At the GGA-PBEsol level, TiWHfN₃ in P3̄m1, trigonal (remark: without LO-TO splitting) shows a highest phonon wavenumber at q = 0 (without LO–TO splitting) of 582 cm^-1.
According to r²SCAN, RuLuRbH₆ in F4̄3m, cubic (remark: without LO-TO splitting) has a highest phonon wavenumber at q = 0 (without LO–TO splitting) of 1801 cm^-1.
At the r²SCAN level, GaKSe₂ in C2/c, monoclinic ((001)-plane biaxial strain: +2.4%, cell clamped out of plane) (remark: without LO-TO splitting) shows a highest phonon wavenumber at q = 0 (without LO–TO splitting) of 282 cm^-1.
At the HISS level, MoPt2-type Pt₂W (external pressure of 12 GPa) (remark: without LO-TO splitting) shows a highest phonon wavenumber at q = 0 (without LO–TO splitting) of 213 cm^-1.
At the r²SCAN level, Zr2PdAl3 in R-3m (+1.5% uniaxial strain along [1-100]) (remark: without LO-TO splitting) shows a highest phonon wavenumber at q = 0 (without LO–TO splitting) of 442 cm^-1.
At the GGA-PBEsol level, AlMn₃Cr₂ in P4/mmm, tetragonal (+1.5% (001) biaxial strain) (remark: without LO-TO splitting) shows a highest phonon wavenumber at q = 0 (without LO–TO splitting) of 379 cm^-1.
At the Stillinger-Weber (force field) level, ordered Cd₀.₆₂₅Hg₀.₁₂₅Zn₀.₂₅Se in P3m1, trigonal (remark: without LO-TO splitting) shows a highest phonon wavenumber at q = 0 (without LO–TO splitting) of 314 cm^-1.
According to r²SCAN, AgPdHf₄ in Cmmm, orthorhombic (remark: without LO-TO splitting) has a highest phonon wavenumber at q = 0 (without LO–TO splitting) of 168 cm^-1.
At the MACE-MPA-0 (machine-learned potential) level, Y2IrNiB2N2 in P-4m2 (remark: without LO-TO splitting) shows a highest phonon wavenumber at q = 0 (without LO–TO splitting) of 911 cm^-1.
At the r²SCAN level, Zr₄CN₃ in R3̄m, rhombohedral (under +4.5% shear between [0001] and [11̄00]) (remark: without LO-TO splitting) shows a highest phonon wavenumber at q = 0 (without LO–TO splitting) of 615 cm^-1.
According to GGA-PBEsol, Cu₃K₃Sb₂ in R3̄m, rhombohedral (remark: without LO-TO splitting) has a highest phonon wavenumber at q = 0 (without LO–TO splitting) of 252 cm^-1.
At the r2SCAN+D3(BJ)-ATM level, KRbH2F4 in I422 (at 4 GPa) (remark: without LO-TO splitting) shows a highest phonon wavenumber at q = 0 (without LO–TO splitting) of 1467 cm^-1.